According to PBEsol, Ga3AlAs3Sb [Cm] has an atomic volume of 24.4 Å³/atom.
According to rigid-ion Morse (force field), GeTi2SnO8 [R3m] has an atomic volume of 23.9 Å³/atom.
According to PBEsol, Hf3Ge2SiN8 [C2/m] has an atomic volume of 11.3 Å³/atom.
According to PET-OMat-S (machine-learned potential), Ta5NbC6 [Pmmm] has an atomic volume of 11.3 Å³/atom.
According to PBE, Ca6N2BiSb [Fm-3m] has an atomic volume of 23.5 Å³/atom.
At the PBEsol level, eta carbide (Fe2C) shows an atomic volume of 9.1 Å³/atom.
At the PBE+D4 level, B4SbP3 [P-43m] shows an atomic volume of 12.8 Å³/atom.
According to PET-OMAD-S (machine-learned potential), ordered Na0.25Li0.75H2N [C2] has an atomic volume of 8.9 Å³/atom.
At the PBE level, TiTaAlC [P-3m1] shows an atomic volume of 14.2 Å³/atom.
At the PBEsol level, YBiSe2 [P4/mmm] shows an atomic volume of 25.9 Å³/atom.
At the r2SCAN level, In3Ga2AlN6 [Cm] shows an atomic volume of 13.1 Å³/atom.
At the GFN1-xTB (tight binding) level, In3P2As [Cm] shows an atomic volume of 27.0 Å³/atom.
At the PET-MAD-S 1.6 (machine-learned potential) level, C14 Laves phase Mg2Cu3Si shows an atomic volume of 14.0 Å³/atom.
At the PBE level, SnSi5C6 [P31m] shows an atomic volume of 11.4 Å³/atom.
At the PBEsol level, IrRu3 [Imm2] shows an atomic volume of 13.5 Å³/atom.
At the rev-vdW-DF2 level, NiSnBr6 [R3] shows an atomic volume of 28.3 Å³/atom.